Task: estimate the r2SCAN meta-GGA result for AgBaNaO4Si [P-42_1m].
Answer: calculated density 5.20 g/cm³, energy above the lowest-energy combination of other phases 66 meV atom⁻¹ and cohesive energy 5.09 eV per atom

Q: What does r2SCAN meta-GGA give for platinum monosilicide [P2_12_12_1]?
A: The calculated density is 12.24 g/cm³, the energy above the lowest-energy combination of other phases is -33 meV atom⁻¹, the cohesive energy is 5.87 eV per atom and the total DOS at the Fermi energy is 0.23 per eV per atom.
Experimentally, PtSi (orthorhombic, Pnma) has a density of 12.4 g/cm³ (298 K).

Q: What does r2SCAN meta-GGA give for Ru3Si3Y2 [Pmmn]?
A: The calculated density is 6.61 g/cm³, the energy above the lowest-energy combination of other phases is 152 meV atom⁻¹, the cohesive energy is 5.93 eV per atom and the total DOS at the Fermi energy is 0.55 per eV per atom.

Task: estimate the r2SCAN meta-GGA result for hexagonal Laves phase Co2Mg.
Answer: calculated density 5.98 g/cm³, cohesive energy 3.68 eV per atom and total DOS at the Fermi energy 0.78 per eV per atom